- F4LaRb in P4/mmm: PET-MAD-S 1.6 (machine-learned potential) bulk modulus B 58 GPa
- TlCdFCl2 in P21/m: r2SCAN+rVV10 bulk modulus B 20 GPa
- CaLuS2 in P4/mmm: r2SCAN bulk modulus B 86 GPa
- TiPt2 in Immm: PBEsol bulk modulus B 244 GPa
- Cu5Os in Cmmm: HSE06 bulk modulus B 165 GPa
- MgNOY in P4/mmm: MACE-MPA-0 (machine-learned potential) bulk modulus B 155 GPa
- B3RbS5 in P1: PBEsol bulk modulus B 22 GPa
- VP in P-6m2: PBEsol bulk modulus B 188 GPa
- AsBrTe in P3m1: LDA bulk modulus B 34 GPa
- BeMgP4Si2 in I-4: PET-OMAD-S (machine-learned potential) bulk modulus B 84 GPa
- ordered LiGaSe0.5S1.5 in C2: SevenNet-l3i5+D3(BJ) (machine-learned potential) bulk modulus B 46 GPa
- Mg4Pd3AuAl2 in C2: MACE-MPA-0 (machine-learned potential) bulk modulus B 80 GPa
- Cs5F2H3 in C2/m: PBEsol bulk modulus B 15 GPa
- Cl6FrRbTi in F-43m: PET-MAD-S 1.6 (machine-learned potential) bulk modulus B 17 GPa
- KGaSn in P63/mmc: PET-MAD-S 1.6+D3(BJ) (machine-learned potential) bulk modulus B 26 GPa
- Ir4Nb in I4/m: PBEsol bulk modulus B 342 GPa